rVV10 gives a 2D form of MgGeF4 (space group P1) (1 layer) an ionization potential of 7.17 eV.
r2SCAN predicts that the (100) surface of InGa2As3 (space group C2) (12.3 Å film) has an ionization potential of 5.07 eV.
HSE12s predicts that a 2D form of ordered PtSe1.5Te0.5 (space group Pm) (1 layer) (remark: doubtful: this k-mesh is coarse for a metal) has an ionization potential of 5.42 eV.
r2SCAN-L predicts that a 2D form of GaSF (space group Pnnm) (4 layers) has an ionization potential of 8.51 eV.
HSE06 predicts that the Zn2Hg2CdTe5 (100) surface (space group C2) (20.0 Å film) has an ionization potential of 5.84 eV.
HSE06 gives a neutral Pt vacancy in a sheet of MnPt2Se6 (27-atom cell) (remark: doubtful) an ionization potential of 5.55 eV.
SCAN+rVV10 gives a sheet of KC2N5H4O6 (space group P1) (2 layers) (remark: doubtful) an ionization potential of 5.81 eV.
HSE06 gives the (10-10) surface of Cs4BeP2 (space group R-3m) (5.2 Å film) an ionization potential of 1.45 eV.
HISS predicts that the ordered Sr0.8Ca0.2S (100) surface (space group I4/mmm) (6.3 Å film) has an ionization potential of 4.60 eV.
r2SCAN+D4 gives the Zn2CdO3 (010) surface (space group Cc) (15.1 Å film) an ionization potential of 5.68 eV.
HISS predicts that a 2D form of Sn3S5Se (remark: doubtful) has an ionization potential of 7.52 eV.
HSE06+D3 predicts that a 2D form of ordered MgBr0.5I1.5 (space group Pm) (3 layers) has an ionization potential of 6.99 eV.
HSE06 predicts that the MnCa2N3 (001) surface (space group P-1) (11.5 Å film) has an ionization potential of 4.04 eV.
GAM gives the Tl3Na2Br5 (100) surface (space group C2/m) (12.7 Å film) an ionization potential of 5.61 eV.
HSE06 gives the SnMgCs2Te4 (100) surface (space group I-42m) (4.5 Å film) an ionization potential of 5.67 eV.
r2SCAN gives the (001) surface of YRuO3 (space group Pnma) (5.1 Å film) an ionization potential of 4.98 eV.
PBEsol gives a sheet of W2S3Se (space group Pc) (1 layer) (remark: doubtful) an ionization potential of 5.39 eV.
r2SCAN predicts that the CoSrAsO6 (11-20) surface (space group P312) (7.3 Å film) has an ionization potential of 7.12 eV.
In experiments on SnS (Pnma), the ionisation energy is 4.71 eV (single crystal, 300 K, XPS). r2SCAN+rVV10 predicts that a sheet of SnS (space group Cmc21) (3 layers) has an ionization potential of 4.83 eV.
HSE06 gives the NbRhO4 (001) surface (space group P2/c) (10.2 Å film) an ionization potential of 6.90 eV.
HSE06 gives the ordered In0.4Al0.6P (100) surface (space group C2) (13.3 Å film) an ionization potential of 5.08 eV.
HSE06 gives the (11-20) surface of Cs2Y2S3Te (space group P3m1) (4.1 Å film) an ionization potential of 5.15 eV.
HSE06 predicts that the InMgLiO3 (010) surface (space group Imm2) (10.7 Å film) has an ionization potential of 6.26 eV.
r2SCAN gives a sheet of Cu2CrSe4 (space group I-42m) (3 layers) an ionization potential of 5.12 eV.
LDA predicts that the PtCs2F4Cl2 (100) surface (space group I4/mmm) (3.5 Å film) has an ionization potential of 6.50 eV.
r2SCAN+D4 gives the gamma-tellurium(IV) oxide (100) surface (10.7 Å film) an ionization potential of 6.86 eV.
MS1 predicts that the (10-10) surface of KScSe2 (space group P-3m1) (13.6 Å film) has an ionization potential of 5.13 eV.
HSE06 gives the (010) surface of SrWO4 (space group P2/c) (17.3 Å film) an ionization potential of 8.06 eV.
PBEsol gives the AuCuCs2Br6 (100) surface (space group I4/mmm) (11.3 Å film) an ionization potential of 5.79 eV.
r2SCAN gives the (11-20) surface of HfZr2SiC4 (space group P3m1) (8.6 Å film) an ionization potential of 3.35 eV.
HSE12s gives a 2D form of MoSnPtS6 (space group P312) (2 layers) (remark: doubtful: the cells may differ in a second way, such as a distortion that only some of them made, so their differences needn't come from the stated change) an ionization potential of 5.91 eV.
HSE06 predicts that the Zr2Sc2O7 (110) surface (space group C2/m) (5.3 Å film) has an ionization potential of 7.64 eV.